{"compound": "thermal ALD of Ni2Al3 on Al-terminated Ni2Al3(10-11) from Ni(CO)4, then Al(CH3)3, then H2", "system": "doses: 10 Pa for 2 s then 100 Pa for 10 s then 100 Pa for 10 s, with 5 s purges", "method": "a mean-field microkinetic model on optB88-vdW//rev-vdW-DF2 (worse than guessing on published processes)", "remark": "this model missed its lab check; growth from the precursor alone may be false; the model has no sink for the precursor's carbon, so any that stays limits growth; saturation is unsure, as dense layers rebuild the surface; unlimited, CVD-like growth from an endless supply of gas, off the film's composition, with solid C favoured; the amount may depend on the film's assumed reach", "net Al atom uptake per ALD cycle at 400 °C [atoms/nm²]": 290, "net Ni atom uptake per ALD cycle at 400 °C [atoms/nm²]": 430}